Within r2SCAN, the (103) Bi1 La3 Ni1 surface [Pnma] (without spin polarization) is found to have a surface energy σ of 0.81 J/m².
The (10-17) surface of Sr2P [R-3m] was studied in r2SCAN, where its surface energy σ equals 0.35 J/m².
Within r2SCAN+rVV10, the (10-17) Rb1 Sc1 Se1 Te1 surface [R3m] is found to have a surface energy σ of 0.44 J/m².
The (11-26) surface of LaThB4C2 [R-3m] was studied in PBEsol, where its surface energy σ equals 1.65 J/m².
the (10-11) K2 Ni2 O7 Si2 surface [P6_3/mcm] was studied in r2SCAN+U, where its surface energy σ equals 0.76 J/m².
Within r2SCAN+rVV10, the (001) B4 Ba3 Ir4 surface [I4/mmm] is found to have a surface energy σ of 0.40 J/m².
Within r2SCAN+rVV10, the (101) Cu1 Li1 Sc2 Se4 surface [Pm] is found to have a surface energy σ of 0.53 J/m².
Within r2SCAN, the (102) Ag1 Au2 Cu1 surface [P4/mmm] is found to have a surface energy σ of 1.01 J/m².
the (102) B2 Fe5 Si1 surface [I4/mcm] was studied in r2SCAN, where its surface energy σ equals 2.35 J/m².
Within r2SCAN+rVV10, the (001) B3 O6 Y1 surface [P-1] is found to have a surface energy σ of 0.40 J/m².
Within PBEsol, the (0001) B4 C4 Mo2 Ti3 surface [R-3m] is found to have a surface energy σ of 1.45 J/m².
Within r2SCAN, the (101) surface of Fe2PdPt [P4/mmm] is found to have a surface energy σ of 2.09 J/m².
Within r2SCAN, the (10-11) surface of HfTi2 [P6/mmm] is found to have a surface energy σ of 2.00 J/m².
Within r2SCAN, the (0001) surface of Pb2ThO4 [R-3m] is found to have a surface energy σ of 0.04 J/m².
the (0001) Ag2 Sn1 Te4 Y1 surface [R-3m] was studied in r2SCAN, where its surface energy σ equals 0.28 J/m².
Within r2SCAN+rVV10, the (-122) Cl1 F5 Te1 surface [P1] is found to have a surface energy σ of 0.10 J/m².